Simulation summary

Within RPBE on rescaled r²SCAN geometries, the H–vacancy complex in tetragonal Ta (P42/mnm) (the lowest of the inequivalent Ta sites, H next to 4 Ta) is found to have an interstitial H–vacancy binding energy without zero-point correction (positive = attractive) of 0.22 eV and a H–vacancy binding energy (relative to interstitial H, positive for attraction, with r2SCAN ZPE correction) of 0.28 eV. Within optB88-vdW//rev-vdW-DF2, the elementary step CH3CH2I* → C2H5* + I* on Cl-covered Ru(0001) with 5.9 preadsorbed Cl atoms per nm² (1.02 nm² cell) (remark: the same calculation in rev-vdW-DF2 missed its lab check on clean surfaces' barriers) is found to have an activation energy (E_a) relative to the adsorbed reactant state of 1.00 eV, a transition-state energy relative to the separately adsorbed products of 1.92 eV and a transition-state energy relative to that on the clean surface, both referenced to the gas phase of 1.05 eV.